{"formula": "TiV2Sn", "sg": "Ama2", "xc": "hybrid DFT (HSE06)", "computed band gap [eV]": 0.0}
{"formula": "NiAsTe4", "sg": "P2/m", "xc": "r²SCAN+rVV10", "Vzz at the Ni nucleus [×10²¹ V/m²]": -1.07, "EFG asymmetry parameter η at the Ni site": 0.85, "magnitude of CQ(Ni) [MHz]": 4.20, "max. NQR freq. (Ni) [MHz]": 2.34, "Vzz at the As nucleus [×10²¹ V/m²]": 4.11, "EFG asymmetry parameter η at the As site": 0.09}
{"formula": "K2Mn(SO4)F3", "sg": "Pbcn", "xc": "r²SCAN+U", "maximum integrated spin magnetization within an atomic sphere [μB]": 3.26, "average spin splitting in the highest 1 eV of occupied states [eV]": 0.000, "avg. spin splitting (CBM to CBM + 1 eV) [eV]": 0.004, "energy difference E_non-AM − EAM between the most stable non-altermagnetic and altermagnetic orders [meV per magnetic atom]": 0.0}
{"formula": "NiHfTe", "sg": "Cmcm", "xc": "r²SCAN+rVV10", "DOS at EF [per eV per atom]": 0.51}
{"formula": "Zr3C2", "sg": "Fddd", "xc": "DFT (r2SCAN)", "DOS at EF [per eV per atom]": 0.29}
{"formula": "Mg3CuZn2", "sg": "Cmcm", "xc": "DFT (r2SCAN)", "absorptive part of the interband relative permittivity at 3 eV": 5.8, "absorptive part of the interband relative permittivity at 5 eV": 1.9}
{"formula": "BaFe2H6", "sg": "P6/mmm", "xc": "DFT (r2SCAN)", "mean Bader atomic volume of barium [Å^3]": 25.4, "mean Bader atomic volume of iron [Å^3]": 12.7, "mean Bader atomic volume of hydrogen [Å^3]": 7.0}
{"formula": "Co4GeB", "sg": "Pnma", "xc": "DFT (r2SCAN)", "Co–B nearest-neighbor distance [Å]": 2.02, "Co–Ge nearest-neighbor distance [Å]": 2.32}
{"formula": "SrRhIrO6", "sg": "P312", "xc": "DFT (r2SCAN)", "Rh-site μ_spin magnitude (incl. SOC) [μB]": 0.52, "Ir-site μ_spin magnitude (incl. SOC) [μB]": 0.74}
{"formula": "CaAu2In3", "sg": "Pmc2_1", "xc": "DFT (r2SCAN)", "remark": "metallic, and in good metals electrons carry most of the heat", "Pugh's ductility index (B/G)": 4.38, "longitudinal sound velocity [km/s]": 3.08, "sound velocity vT (shear mode) [km/s]": 1.29, "average sound velocity [km/s]": 1.46, "Debye temperature (ΘD) [K]": 153, "κL,min [W m-1 K-1]": 0.39}
{"formula": "In3Te", "sg": "P6_3/mmc", "xc": "r²SCAN+rVV10", "hyperbolic window width [eV]": 0.00, "avg. Im ε_inter for λ from 800 to 2500 nm": 45}
{"formula": "HfCuSi2", "sg": "P4/nmm", "xc": "DFT (r2SCAN)", "absorptive part of the interband relative permittivity at 3 eV": 15, "absorptive part of the interband relative permittivity at 5 eV": 13}
{"formula": "Mg17Zn11Si", "sg": "Cm", "xc": "DFT (r2SCAN)", "cell volume per atom [Å³ per atom]": 18}
{"formula": "K2MgMo2O8·2H2O", "sg": "P-1", "xc": "DFT (r2SCAN)", "linear pressure coefficient of Eg [meV/GPa]": 21.4, "computed slope of Eg versus the natural logarithm of volume [eV]": -0.77, "computed hydrostatic deformation potential of the lowest direct gap (dE/d ln V) [eV]": -0.75, "incompressibility K [GPa]": 36.1}
{"formula": "TiCoIrAl", "sg": "F-43m", "xc": "DFT (r2SCAN)", "plasma frequency ωp [eV]": 3.21, "rms electron group velocity at EF [×10⁵ m/s]": 4.32, "ρ0 × λ [×10⁻¹⁶ Ω m²]": 21.2}
{"formula": "Tl2PbZrS4", "sg": "C2/c", "xc": "r²SCAN+rVV10", "splitting of the top two valence bands [eV]": 0.73}
{"formula": "Al2O3", "sg": "Pnnm", "xc": "hybrid DFT (HSE06)", "computed Eg (direct) [eV]": 5.22, "computed band gap including spin-orbit coupling [eV]": 5.22, "experiment": "Al2O3 (corundum, R-3c): band gap = 9.1 eV (300 K, normal-incidence specular reflectance); Al2O3 (hR10, R-3c): band gap = 8.7 eV (ceramic, >99% purity)"}
{"formula": "BaRhBiSb", "sg": "Cmcm", "xc": "r²SCAN+rVV10", "magnitude of CQ(Sb) [MHz]": 409, "max. NQR freq. (Sb) [MHz]": 116}
{"formula": "SrZnGe2", "sg": "Cmcm", "xc": "DFT (r2SCAN)", "Sr-4d N(EF) per eV per Sr atom": 0.21, "Zn-3d N(EF) per eV per Zn atom": 0.011, "Ge-4s N(EF) per eV per Ge atom": 0.053, "Ge-4p N(EF) per eV per Ge atom": 0.31}
{"formula": "ZrCuSn", "sg": "P63/mmc", "xc": "DFT (r2SCAN)", "wavelength at the reflectance minimum [nm]": 430, "reflectance at the dip minimum [%]": 42}
{"formula": "CaIn(BO3)2", "sg": "R-3", "xc": "DFT (r2SCAN)", "mean Bader atomic volume of calcium [Å^3]": 11.9, "mean Bader atomic volume of indium [Å^3]": 11.4, "mean Bader atomic volume of boron [Å^3]": 1.5, "mean Bader atomic volume of oxygen [Å^3]": 14.9}
{"formula": "Zn2NiWO6", "sg": "P21/c", "xc": "r²SCAN+U", "maximum integrated spin magnetization within an atomic sphere [μB]": 1.69, "energy difference E_non-AM − EAM between the most stable non-altermagnetic and altermagnetic orders [meV per magnetic atom]": -5.4}
{"formula": "La3Au2Si3", "sg": "Cmcm", "xc": "DFT (r2SCAN)", "DOS at EF [per eV per atom]": 0.80}
{"formula": "MnPd8Zn2", "sg": "C2/m", "xc": "DFT (r2SCAN)", "n(Mn 3d) per atom summed over filled states": 5.4, "DOS-weighted average of E − EF over occupied Mn 3d states [eV]": -3.00, "n(Pd 4d) per atom summed over filled states": 9.4, "DOS-weighted average of E − EF over occupied Pd 4d states [eV]": -2.58, "n(Zn 3d) per atom summed over filled states": 10, "DOS-weighted average of E − EF over occupied Zn 3d states [eV]": -7.05}